## Mn2RhPd2 in Cmmm, #65
r2SCAN results
remark: the magnetic order is undecided
largest atomic moment: 3.93 μB
magnetisation: 0.71 T
size of the spin polarisation at Fermi level: 10 %
lead of parallel spins over the best other order: -187 meV per magnetic atom

## Cu2AuSn in Pmmn
PBEsol results
shear modulus: 30 GPa
Young's modulus: 83 GPa

## Fe2W2O9 in Cmc21, #36
r2SCAN+U results
density: 5.55 g/cm³
energy above competing phases: 75 meV/atom

## LiScO2 in I41/amd, #141
r2SCAN results
energy of formation: -3.25 eV/atom

## CoGaB in Cmcm, #63
r2SCAN results
calculated band gap: 0.00 eV

## CrTiF8 in P-1
r2SCAN+U+rVV10 results
density: 3.27 g/cm³
energy above competing phases: 9 meV/atom

## Ta3CN in P3m1, #156
r2SCAN results
shear modulus: 145 GPa
Young's modulus: 373 GPa

## MgGeO3 in R-3c, #167
r2SCAN results
net moment: 0.00 μB/atom

## Sc2Ag3Sb3 in Amm2, #38
r2SCAN+rVV10 results
volume: 22.6 Å³/atom

## TiNb2O4 in R-3m, #166
r2SCAN+U results
volume: 13.5 Å³/atom

## CaCuZnMnSe4 in P3m1
r2SCAN results
remark: the magnetic order is undecided
largest atomic moment: 4.26 μB
magnetisation: 0.00 T
size of the spin polarisation at Fermi level: 0.00 %
lead of parallel spins over the best other order: -95 meV per magnetic atom

## S in Pa-3, (221) surface
r2SCAN+D4 results
surface energy: 0.14 J/m2

## Ti3C in P-3m1, #164
r2SCAN results
largest atomic moment: 0.96 μB
magnetisation: 0.00 T
size of the spin polarisation at Fermi level: 0.00 %
lead of parallel spins over the best other order: -33.6 meV per magnetic atom

## Nb5N4 in Cm
r2SCAN results
volume: 12.3 Å³/atom

## LiMnOs3 in P-3m1, #164
r2SCAN results
energy of formation: 0.01 eV/atom

## ZnNiRuO4 in Imma, #74
r2SCAN+U results
bulk modulus: 182 GPa